DFT results

We ran DFT (PBEsol) on monoclinic MoNiB2(0 1 0) surface (P21/m, No. 11) (7.6 Å slab) and found that its theoretical bandgap energy is 0.00 eV.
We ran r2SCAN meta-GGA on the (110) surface of CdF2 (P42/mnm) (10.8 Å film) and found that its theoretical bandgap energy is 3.10 eV. In experiments on bulk CdF2 (Fm-3m), the band gap is 8.0 eV (approximate).
When the (100) surface of Cu3In (I4/mmm) (7.6 Å film) is calculated with DFT-LDA, the theoretical bandgap energy is 0.00 eV.
When the (010) surface of SrScCuTe3 (P21/m) (6.3 Å film) is calculated with r2SCAN meta-GGA, the theoretical bandgap energy is 0.71 eV.
We ran DFT (PBEsol) on tetragonal ZrTaRu (I4mm, No. 107) and found that its theoretical bandgap energy is 0.00 eV.
When hexagonal ScZrCu4Ga2 (P-6m2, No. 187) is calculated with HSE06 hybrid DFT, the theoretical bandgap energy is 0.00 eV.
When cubic Mg2RuH6(1 1 1) surface (Fm-3m, No. 225) (3.8 Å slab) is calculated with HSE06 hybrid DFT, the theoretical bandgap energy is 4.85 eV.
When the (010) surface of Ni3Te2Se4 (C2/m) (3.7 Å film) is calculated with HSE03, the theoretical bandgap energy is 0.00 eV.